Computed values

Task: estimate the r²SCAN result for MnPt2Zn intermetallic (space group P4/mmm).
Answer: colour CIELAB (L*) 79, colour CIELAB (a*) 2, colour CIELAB (b*) 4 and colour CIELAB (C*) 4

Q: What does r²SCAN give for 9R Li (space group R-3m)?
A: The colour CIELAB (L*) is 98, the colour CIELAB (a*) is 0.00, the colour CIELAB (b*) is 0.00 and the colour CIELAB (C*) is 0.00.

Q: What does r²SCAN give for ScZrFeCo intermetallic (space group F-43m)?
A: The colour CIELAB (L*) is 76, the colour CIELAB (a*) is 5, the colour CIELAB (b*) is 1 and the colour CIELAB (C*) is 5.

Q: What does r²SCAN give for Au6Zn6Ga intermetallic (space group P6/mmm)?
A: The colour CIELAB (L*) is 89, the colour CIELAB (a*) is 1, the colour CIELAB (b*) is 1 and the colour CIELAB (C*) is 2.